DFT results

SrLa4P5 (Immm, orthorhombic)
functional: r2SCAN+rVV10
CIELAB lightness: 59
CIELAB a* (+ red, − green): -1
CIE b*: 1
C*: 1